| Crystal | Space group | Case | Functional | Remark | Result |
|---|---|---|---|---|---|
| Ni₃In₇ | Im3̄m | neutral missing In atom (v(In)) (4-fold site), nickel-rich, 40 atoms/cell | r²SCAN+rVV10 | - | formation energy 1.81 eV |
| Hf2NbTe2 | I4/mmm | sheet, 3 layers | LDA | doubtful | near-Fermi-level density of states (DOS, window half-width ≈ 0.2 eV) 0.520 states/eV per atom |